compound & symmetry & system & theory & remark & result \\
\hline
Pd4RhFe4 & I4/mmm & neutral Pd antisite on the Fe site, calculated in a cell of 27 atoms & PBEsol & - & DOS near EF (about ±0.4 eV) 0.980 states/eV per atom; spin polarization around the Fermi energy -37.55 %; total spin moment per cell 37.99 Bohr magnetons; maximum local spin moment 3.012 Bohr magnetons \\
In5Ga2As2Sb5 & Cm & - & r²SCAN & - & DOS near EF (about ±0.4 eV) 0.052 states/eV per atom \\
Al3In5As8 & Pm & neutral missing In atom (site 2 of 5), calculated in a cell of 32 atoms & r²SCAN & doubtful & total spin moment per cell 0.953 Bohr magnetons \\
Al3Ru4B2 & P4/mmm & neutral C interstitial defect, calculated in a cell of 36 atoms & r2SCAN+D3(BJ)-ATM & - & DOS near EF (about ±0.4 eV) 0.258 states/eV per atom \\
Nb4SnSe8 & F-43m & (001) surface, 10.5 Å film & r²SCAN & - & ⟨dNN⟩ 2.532 angstrom; separation of the film's two opposite outermost atomic planes 8.413 angstrom; minimum atomic pair distance r_min 2.446 angstrom \\
Ni2PdCo2(110) & I4/mmm & film 7.2 angstroms in thickness & PBEsol & - & DOS near EF (about ±0.2 eV) 1.310 states/eV per atom; spin polarization around the Fermi energy -73.48 %; maximum local spin moment 1.993 Bohr magnetons \\
half-Heusler PdMgSb & - & Sn-for-Sb substitution, 12.5% Sn doping & HSE06 & - & DOS near EF (about ±0.4 eV) 0.316 states/eV per atom \\
Zn2Mg2Ca3 & - & thin (100)-oriented layer, thickness ≈ 11 Å, indices referred to the ordered cell & HISS & - & computed VBM–CBM gap 0.00 eV \\
NiPdLa2Sb2(11-20) & P-6m2 & film 6.7 angstroms in thickness & vdW-DF2 & - & CBM depth below vacuum 3.94 eV \\
TaMo2VS8 & Pmm2 & neutral missing Mo atom (site 2 of 2), calculated in a cell of 24 atoms & HSE06+D3(BJ) & doubtful: the cell, or its vacuum, may be too small for this result & DOS near EF (about ±0.4 eV) 0.224 states/eV per atom \\
Ag2SrSi2 & I4/mmm & neutral missing Sr atom, calculated in a cell of 25 atoms & PBEsol & - & DOS near EF (about ±0.4 eV) 0.362 states/eV per atom \\
InAl2P2As & Cm & (010) surface, 10.0 Å film & HSE06 & - & computed VBM–CBM gap 1.73 eV \\
Cd2RbCsOSe2 & P-1 & - & HSE06 & - & computed VBM–CBM gap 2.45 eV \\
orthorhombic CaTiO3 & Pnma & As substituting for O (5-fold site), 1 in 24 & r2SCAN+rVV10 & - & total spin moment per cell 1 Bohr magnetons; maximum local spin moment 0.380 Bohr magnetons \\
Y2ZnSn & P21/m & - & PET-OMat-S (machine-learned potential) & - & bulk elastic modulus 60 GPa \\
Sn2Pd3Mg2(11-20) & R3m & film 11.2 angstroms in thickness & PBEsol & - & surface energy σ 1.06 J m-2 \\
Nb4Ba5LiO15 & R-3m & neutral native Nb interstitial, pure-element reservoirs, 25-atom supercell & PBEsol & - & E_form 2.81 eV \\
Zr2Y2O7(010) & C2/m & film 9.4 angstroms in thickness & PET-OMAD-S+D3(BJ) (machine-learned potential) & - & surface energy σ 1.51 J m-2 \\
HgTl2Se2 & P2_1/c & - & CAM-B3LYP & - & computed widest DOS gap near the Fermi level EF 3.490 eV; computed HOMO-LUMO energy gap ΔEHL 3.490 eV \\
Ag3Pt & I4/mmm & - & EAM (force field) & - & frequency of the lowest Γ-point optical mode (negative values denote imaginary frequencies) 111.7 cm^-1 \\
RbCdBiBr5Cl & P1 & - & r²SCAN & - & computed VBM–CBM gap 3.96 eV \\
AlCu2Pt2 & R-3m & Au-for-Pt substitution, 1 of 14 replaced & r²SCAN & - & DOS near EF (about ±0.4 eV) 0.518 states/eV per atom \\
Rb2MnBr4 & I4/mmm & Cl substituting for Br (next to 1 Mn), 1 in 16 & PBEsol & - & total spin moment per cell 0.000 Bohr magnetons; maximum local spin moment 4.352 Bohr magnetons \\
Sr2H3B5O11 & C2 & - & HSE06 & - & computed widest DOS gap near the Fermi level EF 7.306 eV; computed HOMO-LUMO energy gap ΔEHL 7.306 eV \\
Ru2V3(110) & P4/mmm & film 8.4 angstroms in thickness & HSE06 & - & DOS near EF (about ±0.2 eV) 0.686 states/eV per atom \\
Pt2Bi2O7 pyrochlore & - & As-for-Bi substitution, 1 of 8 replaced & optPBE-vdW & doubtful: it includes the strain energy of another functional's geometry & substitution energy E_sub 1.02 eV \\
shcherbinaite (V2O5) & - & (100) face, film 8.8 angstroms in thickness & LDA & doubtful: it includes the strain energy of another functional's geometry & surface energy σ 0.88 J m-2 \\
A15 PdV3 & Pm-3n & Ag-for-vanadium substitution, 1 of 24 replaced & MACE-MPA-0 (machine-learned potential) & - & substitution energy E_sub 1.23 eV \\
Ti3Ir2In3 & P-62m & (10-10) surface, 12.6 Å film & BEEF-vdW & - & WF 4.30 eV \\
Sn7CdO8 & Pmm2 & two-dimensional crystal, number of layers: 1 & HSE06 & doubtful: it includes the strain energy of another functional's geometry & enthalpy of formation -1.11 eV atom⁻¹ \\
Fe4TaSc & F-43m & neutral N interstitial defect, pure-element reservoirs, 24-atom supercell & PBEsol & - & E_form -0.60 eV \\
HfSrP2(11-20) & R3m & film 9.6 angstroms in thickness & r2SCAN+SOC & - & CBM depth below vacuum 3.34 eV \\